{"compound": "HfZr5FeAs2", "space_group": "Amm2", "method": "r2SCAN", "ρ [g/cm3]": 8.058, "average nearest-neighbor distance [Å]": 2.729, "a [Å]": 3.567, "b lattice parameter [Å]": 13.04, "c-axis lattice parameter [Å]": 7.445, "average distance from Zr to its 2 nearest neighbors [Å]": 2.689}